Zr2Ag4Zn3 in Fmmm, (001) surface, 20.1 Å film
functional: TASK
density of states within about 0.2 eV of the Fermi energy: 0.476 states/eV per atom

AuGa in P63/mmc, (10-10) surface, 10.0 Å film
functional: r2SCAN
density of states within about 0.2 eV of the Fermi energy: 0.417 states/eV per atom

MoNb in Fd-3m, no. 227
functional: HISS
density of states within about 0.2 eV of the Fermi energy: 0.596 states/eV per atom
mean magnitude of the group velocity on the Fermi surface: 7.995 10⁵ m/s

LaNi4Zn2 in I4/mmm, (100) surface, 9.3 Å film
functional: HSE06
density of states within about 0.2 eV of the Fermi energy: 0.420 states/eV per atom

Sc2Pt4AlGe in Amm2
functional: v2-sregTM
density of states within about 0.2 eV of the Fermi energy: 0.283 states/eV per atom

W2Ti in I4/mmm, no. 139, (001) surface, 14.2 Å thick film
functional: r2SCAN
density of states within about 0.2 eV of the Fermi energy: 1.137 states/eV per atom

Al2Y6C in Fm-3m, no. 225, (111) surface, 5.5 Å thick film
functional: r2SCAN+SOC
density of states within about 0.2 eV of the Fermi energy: 1.235 states/eV per atom

ZnCuBa2 in R3m, no. 160, (11-20) surface, 4.5 Å thick film
functional: PBEsol
density of states within about 0.2 eV of the Fermi energy: 0.953 states/eV per atom